crystal  symmetry  case  theory  remark  result  measured
Mo2VTe4  P-1  -  DFT (PBEsol)  -  formation energy -0.16 eV/atom  -
ScGaAl2O6  #164  under uniaxial strain of -3% in the [0001] direction  DFT (LDA)  -  calculated smallest direct gap 3.434 eV  -
FeCoAl  I4mm  -  BEEF-vdW  -  volume 12.0 Å³/atom  -
Ba4Pt  #221  -  DFT (PBEsol)  without LO-TO splitting  highest zone-center phonon frequency 98 cm-1  -
CoGe2  #136  under biaxial strain of +3% in the (001) plane  HSEsol+SOC  -  calculated band gap 0.00 eV  unstrained CoGe2 (phase not stated): band gap = 0 eV (metallic, no gap)
CsCl-type TiRu  -  strained +4.5% in shear between [110] and [001]  vdW-DF3-opt2  -  density of states within about 0.2 eV of the Fermi level 0.262 states/eV per atom; mean Fermi velocity 7.169 10⁵ m/s; energy relative to the unstrained cell 7.896 meV/atom; shear stress 3.959 GPa  -
MnGeSe4  #12  spin-unpolarized  DFT (LDA)  -  density of states within about 0.4 eV of the Fermi level 1.017 states/eV per atom  -
CdSnO3  #155  -  DFT (PBEsol)  doubtful  mean electronic relative permittivity 5.377; long-wavelength refractive index (mean over directions) 2.319  -
CsLiZnTe2  #119  -  PET-OMAD-S (machine-learned potential)  -  formation energy -0.87 eV/atom  -
Mn2PtAl3  #47  magnetic moments in a 90° spiral  DFT (PBEsol)  -  lattice constant a 3.233 Å; lattice constant b 2.823 Å; lattice constant c 8.535 Å; density 8.228 g/cm³; mean distance to the nearest neighbour 2.557 Å  -
TaFe6Zn  #123  -  DFT (PBEsol)  -  net magnetic moment 1.49 μB/atom  -
ZnHg2SSe2  #36  -  PET-MAD-S 1.6 (machine-learned potential)  -  bulk modulus 54 GPa  -
Ca4Sn3O10  #139  -  SevenNet-0 (machine-learned potential)  -  formation energy -2.23 eV/atom  -
Ti7Ni6  #166  +1.5% biaxial strain in (0001), no Poisson relaxation  DFT (PBEsol)  -  density of states within about 0.4 eV of the Fermi level 1.253 states/eV per atom; energy relative to the unstrained cell 7.371 meV/atom; mean in-plane stress, positive in tension 5.573 GPa  -
Ba6MgPbO2  Fm-3m  +2% biaxial strain in the (001) plane  DFT (LDA)  -  density of states within about 0.2 eV of the Fermi level 0.980 states/eV per atom; energy relative to the unstrained cell 4.513 meV/atom; mean in-plane stress, positive in tension 1.100 GPa  -
CaIn2As2  #194  -  DFT (PBEsol)  -  elastic constant C44 28.22 GPa; Poisson's ratio (Hill average) 0.248; longitudinal speed of sound in a polycrystal 4.196 km/s; transverse speed of sound in a polycrystal 2.430 km/s; elastic Debye temperature 270.2 K  -
Pd10InHgSe2  #139  under biaxial strain of +1% in the (001) plane  DFT (PBEsol)  -  density of states within about 0.4 eV of the Fermi level 0.370 states/eV per atom; energy relative to the unstrained cell 1.312 meV/atom; mean in-plane stress, positive in tension 1.563 GPa  -
ScZnAlSn  #47  -  SevenNet-l3i5 (machine-learned potential)  without LO-TO splitting  highest zone-center phonon frequency 229 cm-1  -
V5Mo3  #123  -  DFT (PBEsol)  -  density of states within about 0.2 eV of the Fermi level 1.018 states/eV per atom  -
SrRh2Se6  #162  -  MACE-MPA-0 (machine-learned potential)  -  shear modulus (Hill average) 17.80 GPa; Young's modulus (Hill average) 48.28 GPa; elastic constant C11 98.95 GPa; elastic constant C12 66.48 GPa; elastic constant C13 35.54 GPa; elastic constant C33 61.97 GPa  -
Sc2Se3  #70  under biaxial strain of +1% in the (001) plane  DFT (PBEsol)  -  calculated band gap 0.39 eV  unstrained Sc2Se3 (Fddd): band gap = 2.13 eV
AgAlGeO4  I-4  +2.4% biaxial strain in the (001) plane, other dimensions held  SCAN  -  calculated band gap 1.20 eV  -
Ba7AlBi2O2  #139  -  MACE-MPA-0 (machine-learned potential)  -  bulk modulus 32 GPa  -
MgMoN2  P63/mmc  +3% biaxial strain in the (0001) plane  PBE0@PBE  -  calculated smallest direct gap 2.824 eV  -